We ran r2SCAN+rVV10 on Ti2Te3S3 (Pm) and found that its calculated density is 5.14 g/cm3, its energy above the lowest-energy combination of other phases is 220 meV/atom, its cohesive energy per atom is 4.15 eV per atom and its DOS(EF) is 0.17 per eV per atom. When rubidium lithium gallium fluoride (Rb2LiGaF6) (R-3m) is calculated with r²SCAN, the calculated density is 4.30 g/cm3, the energy above the lowest-energy combination of other phases is -18 meV/atom and the cohesive energy per atom is 4.22 eV per atom.